Ba₆CaMg, (100)-oriented slab, approximately 10 Å in thickness, {110}-oriented with respect to the parent tetragonal axes
functional: hybrid DFT (HSE06)
calculated band gap: 0.00 eV

Ge₉Si₇ (Cm, No. 8), neutral Ge vacancy (site 3 of 9), 48-atom supercell, Si-rich conditions
functional: rSCAN
remark: doubtful: it includes the strain energy of another functional's geometry
formation energy: 3.37 eV

CaLa₂Cu₂O₆ (I4/mmm, No. 139)
functional: MACE-MPA-0 (machine-learned potential)
remark: without LO-TO splitting
highest zone-center phonon frequency: 600 cm⁻¹

In₂AsBi (I4̄2d, No. 122), (110)-oriented surface, 6.9 Å thick film
functional: PBEsol+D3
remark: doubtful: it includes the strain energy of another functional's geometry
surface energy: 0.59 J/m²

reidite (ZrSiO₄) (I4₁/a, No. 88)
functional: r²SCAN+D3(BJ)
calculated widest gap near the Fermi level: 4.781 eV
calculated gap between filled and empty levels: 4.781 eV
expt.: ZrSiO4 (body-centred tetragonal, I41/amd): band gap 6.5 eV (approximate experimental value)

Cs2HOCl (P21/m)
functional: WC
lowest optical phonon at the zone centre (negative if imaginary): 25.55 cm⁻¹

AgAu₃Hg₂O₈ (P1̄, No. 2)
functional: MACE-MPA-0 (machine-learned potential)
bulk modulus: 83 GPa

Hf₂ZrS₃Se₃ (R3, No. 146)
functional: HSE06+D3
lattice constant a: 6.389 Å
lattice constant c: 18.56 Å
density: 5.930 g/cm³
mean distance to the nearest neighbour: 2.578 Å
mean distance from Hf to its 6 nearest neighbours: 2.596 Å

Au3InBi (P3m1)
functional: DFT (r2SCAN)
calculated band gap: 0.00 eV

Y2PdCuAl4 (Amm2), Zn substituting for Al (12-fold site), 1 in 16
functional: DFT (PBEsol)
density of states within about 0.4 eV of the Fermi level: 0.387 states/eV per atom

MgBrAt (C2/m, No. 12), two-dimensional (2D) nanosheet, 2-layer
functional: r²SCAN+D3(BJ)
remark: doubtful
hole mass (harmonic mean over directions): 0.447 m_e

Ag₂TeS (Cmc2₁, No. 36), (110)-oriented surface, 4.1 Å thick film
functional: PET-MAD-S 1.6 (machine-learned potential)
surface energy: 0.24 J/m²